Simulation summary

antimony(III) sulfide [R-3m, #166] was studied in PBE+D3(BJ) (remark: doubtful: the gap is so narrow that the bands may be inverted), where its hole eff. mass (directional harmonic avg.) equals 0.258 mₑ.

TaW2Mo2 [C2/m] (+1.6% biaxial strain in the (001) plane, other dimensions held) was studied in r²SCAN, where its DOS near EF (about ±0.2 eV) equals 0.416 states/eV per atom, its E_strained − E_unstrained equals 15.16 meV per atom and its average in-plane stress (tensile positive) equals 9.277 GPa.